| Formula | Symmetry | Case | Method | Remark | Result |
|---|---|---|---|---|---|
| mercury (Hg) | No. 166 | crystal structure from r2SCAN | r2SCAN | the lattice has imaginary phonons at 295 K in one or more functionals | areal ballistic conductance for transport normal to the (0001) plane 0.687 ×10¹⁵ S/m²; areal ballistic conductance for transport normal to the (10-10) plane 0.557 ×10¹⁵ S/m²; areal ballistic conductance for transport normal to the (11-20) plane 0.542 ×10¹⁵ S/m²; areal ballistic conductance for transport normal to the (10-11) plane 0.584 ×10¹⁵ S/m² |
| Ca2MgPt2 | No. 71 | crystal structure from r²SCAN, cell edges a, b, c in order of increasing length | PBEsol | - | areal ballistic conductance for transport normal to the (111) plane 0.536 ×10¹⁵ S/m² |
| Al3Os2 | No. 139 | - | RPBE | not checked against measurements | areal ballistic conductance for transport normal to the (001) plane 0.226 ×10¹⁵ S/m²; areal ballistic conductance for transport normal to the (100) plane 0.537 ×10¹⁵ S/m²; areal ballistic conductance for transport normal to the (110) plane 0.565 ×10¹⁵ S/m²; areal ballistic conductance for transport normal to the (101) plane 0.528 ×10¹⁵ S/m²; areal ballistic conductance for transport normal to the (111) plane 0.561 ×10¹⁵ S/m²; average Sharvin conductance per unit area over all plane orientations 0.472 ×10¹⁵ S/m² |
| B2 LuZn | - | crystal structure from r2SCAN | r²SCAN+SOC | - | areal ballistic conductance for transport normal to the (001) plane 0.608 ×10¹⁵ S/m²; areal ballistic conductance for transport normal to the (110) plane 0.684 ×10¹⁵ S/m²; areal ballistic conductance for transport normal to the (111) plane 0.695 ×10¹⁵ S/m² |
| BaCu2Sb2 | No. 129 | crystal structure from r2SCAN | LAK | - | areal ballistic conductance for transport normal to the (001) plane 0.173 ×10¹⁵ S/m²; areal ballistic conductance for transport normal to the (100) plane 0.477 ×10¹⁵ S/m²; areal ballistic conductance for transport normal to the (110) plane 0.413 ×10¹⁵ S/m²; areal ballistic conductance for transport normal to the (101) plane 0.448 ×10¹⁵ S/m²; areal ballistic conductance for transport normal to the (111) plane 0.402 ×10¹⁵ S/m² |
| B2Co3Zr | No. 166 | crystal structure from r2SCAN | r2SCAN | - | areal ballistic conductance for transport normal to the (0001) plane 0.629 ×10¹⁵ S/m²; areal ballistic conductance for transport normal to the (10-10) plane 0.296 ×10¹⁵ S/m²; areal ballistic conductance for transport normal to the (11-20) plane 0.295 ×10¹⁵ S/m²; areal ballistic conductance for transport normal to the (10-11) plane 0.477 ×10¹⁵ S/m² |
| L21 Ni2ScSn | - | crystal structure from r2SCAN | r²SCAN+SOC | - | areal ballistic conductance for transport normal to the (001) plane 0.523 ×10¹⁵ S/m²; areal ballistic conductance for transport normal to the (110) plane 0.583 ×10¹⁵ S/m²; areal ballistic conductance for transport normal to the (111) plane 0.611 ×10¹⁵ S/m² |
| Ni2VAl | Fm-3m | - | TASK | not checked against measurements; the lattice has imaginary phonons at 295 K in one or more functionals | areal ballistic conductance for transport normal to the (001) plane 0.636 ×10¹⁵ S/m²; areal ballistic conductance for transport normal to the (110) plane 0.668 ×10¹⁵ S/m²; areal ballistic conductance for transport normal to the (111) plane 0.696 ×10¹⁵ S/m²; average Sharvin conductance per unit area over all plane orientations 0.670 ×10¹⁵ S/m² |
| As2CaNi2 | No. 139 | crystal structure from r2SCAN | r²SCAN+SOC | - | areal ballistic conductance for transport normal to the (001) plane 0.699 ×10¹⁵ S/m²; areal ballistic conductance for transport normal to the (100) plane 0.545 ×10¹⁵ S/m²; areal ballistic conductance for transport normal to the (110) plane 0.543 ×10¹⁵ S/m²; areal ballistic conductance for transport normal to the (101) plane 0.579 ×10¹⁵ S/m²; areal ballistic conductance for transport normal to the (111) plane 0.563 ×10¹⁵ S/m² |
| SrZn11 | No. 141 | crystal structure from r2SCAN | r2SCAN | - | areal ballistic conductance for transport normal to the (001) plane 0.273 ×10¹⁵ S/m²; areal ballistic conductance for transport normal to the (100) plane 0.317 ×10¹⁵ S/m²; areal ballistic conductance for transport normal to the (110) plane 0.311 ×10¹⁵ S/m²; areal ballistic conductance for transport normal to the (101) plane 0.300 ×10¹⁵ S/m²; areal ballistic conductance for transport normal to the (111) plane 0.309 ×10¹⁵ S/m² |
| CoGa5Lu | No. 123 | crystal structure from r2SCAN | r²SCAN+SOC | - | areal ballistic conductance for transport normal to the (001) plane 0.333 ×10¹⁵ S/m²; areal ballistic conductance for transport normal to the (100) plane 0.476 ×10¹⁵ S/m²; areal ballistic conductance for transport normal to the (110) plane 0.515 ×10¹⁵ S/m²; areal ballistic conductance for transport normal to the (101) plane 0.458 ×10¹⁵ S/m²; areal ballistic conductance for transport normal to the (111) plane 0.490 ×10¹⁵ S/m² |
| α-titanium | No. 194 | - | TASK | not checked against measurements; the lattice has imaginary phonons at 295 K in one or more functionals | areal ballistic conductance for transport normal to the (0001) plane 0.639 ×10¹⁵ S/m²; areal ballistic conductance for transport normal to the (10-10) plane 0.587 ×10¹⁵ S/m²; areal ballistic conductance for transport normal to the (11-20) plane 0.599 ×10¹⁵ S/m²; areal ballistic conductance for transport normal to the (10-11) plane 0.601 ×10¹⁵ S/m²; average Sharvin conductance per unit area over all plane orientations 0.609 ×10¹⁵ S/m² |